According to HSE06-D3(BJ)//r2SCAN+rVV10 with a ωB97M-V cluster correction, the etch step (*O)(*Si)(*SiH)SiF + HF(g) → (*Si)(*SiH)SiF2···*OH (HF adding across the Si-O back bond; O inserted in one of its back bonds) on Si(100)-(2×1):H with one H per dimer atom (computational cell spanning 1.18 nm² in the surface plane) (remark: not checked against measurements) has an energy of adsorption before reaction (negative = favourable) of -0.35 eV and a ΔE_rxn from isolated reactants to product of 0.46 eV. According to optB88-vdW//rev-vdW-DF2, MoOBr2 adsorbed on the Si-terminated (10-11) surface of hexagonal MoSi2 (remark: the same calculation in rev-vdW-DF2 missed its lab check) has an adsorption energy (negative values indicate binding) of -4.45 eV and an E_f (vs. Mo(s), HBr(g), H2O(g), H2(g)) of -3.83 eV. At the rev-vdW-DF2 level, P-substituted RuAl(100) (Al-terminated, one Al → P, site depth 5.8 Å) (remark: this method missed its lab check on pure metals) shows an energy change on replacing one aluminum atom with phosphorus drawn from gaseous PH3 less 3/2 H2, the removed atom going to solid aluminum of -0.43 eV. According to transition-state theory on optB88-vdW//r2SCAN+rVV10, the reaction RuO4 → RuO4* (in which the surface's Si-N bond parts) at a full inhibitor layer of butanoic acid (bound by nPrCOOH + NH2* → C4H7O2* + NH3; 4.3 per nm²) on amorphous Si3N4 with 4.3×10¹⁴ cm⁻² NH2 and 4.3×10¹⁴ cm⁻² NH (A = 1.16 nm², P = 10 Pa) (remark: not checked against measurements; from a constrained structure, not a true saddle; its edge-sharing tetrahedra may be unusually reactive; its electronic state is in doubt; one patch of a glass that a learned potential made; the final products' energy is unknown; the slab has a lower form; with estimated vibrations) has a log10(r_net / s⁻¹) per site at 150 °C, competing reactions neglected of -55.8, a log10(r_net / s⁻¹) per site at 250 °C, competing reactions neglected of -45.0 and a log10(r_net / s⁻¹) per site at 350 °C, competing reactions neglected of -37.6. At the transition-state theory on rev-vdW-DF2//r2SCAN+rVV10 level, the reaction HfCp(NMe2)3 → C11H22HfN3* + H* (by C-H scission; HfCp(NMe2)3 = (cyclopentadienyl)tris(dimethylamido)hafnium) at a full inhibitor layer of N,N-dimethylaniline (bound by PhNMe2 → C8H10N* + ½ H2; 2.0 per nm²) on W(110) (clean surface) (A = 1.48 nm², P = 10 Pa) (remark: not checked against measurements; a product has no bond to the surface, and might desorb; with estimated vibrations) shows a log10 of the back-reaction rate constant in s⁻¹ at 250 °C of 5.6. At the optB88-vdW//rev-vdW-DF2 level, SiBr2* dissociation to SiBr* + Br* over Si-terminated TiSi(210) (lattice constants b < c < a) (remark: the same calculation in rev-vdW-DF2 missed its lab check) shows a transition-state energy relative to the adsorbed reactant of 0.09 eV and a transition-state level on the energy profile, with the gas-phase reactant as zero of -2.55 eV. At the r2SCAN+rVV10 level, AlEt3 adsorbed on hydroxylated monoclinic ZrO2(-111), with 4.5 bridging OH per nm² (adsorbed as the whole molecule, 0.75 per square nanometre) (remark: a bond of the surface opens) shows a shortest C_ads–Zr_surf bond distance of 2.88 angstrom, a shortest Al_ads–O_surf bond distance of 1.87 angstrom, a largest Al-C bond length change, adsorbed minus free molecule of 0.064 angstrom and a largest C-H bond length change, adsorbed minus free molecule of 0.010 angstrom. At the DFT-LDA level, O-deficient, Zn-doped monoclinic Hf0.5Zr0.5O2 (P21/c), 3.12% of cation sites holding Zn and 1.56% of O sites empty for charge neutrality (fully relaxed, single Zr16Hf15ZnO63 SQS) (remark: not checked against measurements) shows a pseudocubic lattice parameter, shortest axis of 5.072 angstrom, an intermediate pseudo-cubic cell parameter of 5.151 angstrom and a max(apc, bpc, cpc) of 5.233 angstrom.